## ZnO, copper-on-zinc substitution adjacent to a missing zinc atom, charge 0, spin 3/2, about C1 symmetry, nucleus: Zn with 4 O at 1.94 to 2.01 Å, 3.18 Å from the atom with the most spin
DD-PBE0 on HSE06 geometries results
remark: sensitive to the k-mesh; the isotropic part lacks core polarization
isotropic part of the zinc-67 hyperfine coupling: -6.23 MHz
b(⁶⁷Zn) (hyperfine convention A∥ = a + 2b): 0.84 MHz